* gaseous CHFI2⁺, doublet, rearranged, cation of: fluorodiiodomethane: ωB97X-D3(BJ) Hirshfeld atomic charge of C 0.05 e, Hirshfeld atomic charge of H 0.10 e, Hirshfeld atomic charge of F -0.01 e, Hirshfeld charge on each I atom 0.43 e, Hirshfeld spin density on C 0.02, Hirshfeld spin density on H 0.00
* gaseous CHI⁻, doublet, anion of: iodomethylene: ωB97X-D3(BJ) Hirshfeld atomic charge of C -0.52 e, Hirshfeld atomic charge of H -0.05 e, Hirshfeld atomic charge of I -0.43 e, Hirshfeld spin density on C 0.84, Hirshfeld spin density on H 0.06, Hirshfeld spin density on I 0.10
* gaseous COBr⁻, singlet, in loosely held pieces, anion of: bromooxocarbon: ωB97X-D3(BJ) Hirshfeld atomic charge of C 0.03 e, Hirshfeld atomic charge of O -0.15 e, Hirshfeld atomic charge of Br -0.88 e
* gaseous CN⁻, singlet, anion of: cyano radical: ωB97X-D3(BJ) Hirshfeld atomic charge of C -0.48 e, Hirshfeld atomic charge of N -0.52 e
* gaseous CHFBrI⁻, doublet, in loosely held pieces, anion of: bromofluoroiodomethane: ωB97X-D3(BJ) Hirshfeld atomic charge of C -0.04 e, Hirshfeld atomic charge of H 0.04 e, Hirshfeld atomic charge of F -0.09 e, Hirshfeld atomic charge of Br -0.07 e, Hirshfeld atomic charge of I -0.84 e, Hirshfeld spin density on C 0.69
* gaseous H2CS⁺, doublet, cation of: thioformaldehyde: ωB97X-D3(BJ) Hirshfeld atomic charge of C 0.12 e, Hirshfeld atomic charge of S 0.56 e, Hirshfeld charge on each H atom 0.16 e, Hirshfeld spin density on C 0.01, Hirshfeld spin density on S 0.91, Hirshfeld spin population per H atom 0.04
* gaseous CHClI⁺, singlet, cation of: chloroiodomethyl radical: ωB97X-D3(BJ) Hirshfeld atomic charge of C 0.10 e, Hirshfeld atomic charge of H 0.13 e, Hirshfeld atomic charge of Cl 0.29 e, Hirshfeld atomic charge of I 0.48 e
* gaseous CBr2I2⁺, doublet, rearranged, cation of: dibromodiiodomethane: ωB97X-D3(BJ) Hirshfeld atomic charge of C -0.07 e, Hirshfeld charge on each Br atom 0.13 e, Hirshfeld charge on each I atom 0.41 e, Hirshfeld spin density on C 0.03, Hirshfeld spin population per Br atom 0.00, Hirshfeld spin population per I atom 0.49